First-principles data

crystal  symmetry  functional  formation energy per atom [eV atom⁻¹]  observed
orthorhombic Mn4Ni3Al  #44  r²SCAN  -0.27  -
monoclinic Mg3Sb4S9  #12  r2SCAN+rVV10  -0.80  -
cubic Ba2SnGeO6  #225  r²SCAN  -2.40  -
TcAs3  Pnma  HSE  -0.29  -
SrSn2  R-3m  GGA-PBEsol  -0.54  -
orthorhombic HfV2Co  #51  r²SCAN  -0.15  -
rhombohedral CdInSnMoO6  #146  r2SCAN+U  -1.80  -
YNiRuIrPdZn  P21/c  r²SCAN  -0.46  -
monoclinic Zn4InP5  #11  r2SCAN+rVV10  -0.25  -
tetragonal Mg2FeZnGe2  #129  r²SCAN  -0.14  -
monoclinic BaBi2SnS6  #15  r²SCAN  -0.85  -
monoclinic NiW2O6  #14  HSE  -1.92  -
NiAlS2  I212121  r²SCAN  -0.86  -
BiRhO3  R3c  r²SCAN  -1.06  -
P4O10  I-43m  r²SCAN  -2.08  P4O10 (phase not stated): formation enthalpy -3096 kJ/mol (298 K)
CoTiW2S6  Pmmn  r2SCAN+rVV10  -0.98  -
triclinic CuTiTeO5  #2  r2SCAN+rVV10  -1.82  -
monoclinic InAlB2O6  #15  r²SCAN  -2.57  -
triclinic CuRuO3  #2  r²SCAN  -0.93  -
monoclinic WGa9  #12  r²SCAN  0.04  -
tetragonal Sc2Ge5  #115  r²SCAN  -0.34  -
tetragonal Fe5Pt3  #139  r²SCAN  -0.23  -
triclinic ZnFeAl2Te6  #1  r2SCAN+rVV10  -0.36  -
orthorhombic Ba2CrNb4O9  #47  r²SCAN  -2.76  -